Formula & System & Functional & Remark & log₁₀ k$_{uni}$,tot (s⁻¹), upper bound for one-step decomposition at T = 100 °C & log₁₀ k$_{uni}$,tot (s⁻¹), upper bound for one-step decomposition at T = 200 °C & log₁₀ k$_{uni}$,tot (s⁻¹), upper bound for one-step decomposition at T = 300 °C & log₁₀ k$_{uni}$,tot (s⁻¹), upper bound for one-step decomposition at T = 400 °C & Lower bound on the temperature at which the total one-step unimolecular decomposition rate reaches 0.01 s⁻¹ [°C] \\
\hline
gaseous Rh(Me-amd)(CO)2 & 10 Pa in 100 Pa of N2, Me-amd: N,N'-dimethylacetamidinate & unimolecular rate theory on ωB97M-V//PBE0-D3(BJ) & this method missed its lab check on main-group rates & -9.5 & -3.7 & 0.1 & 2.7 & 240 \\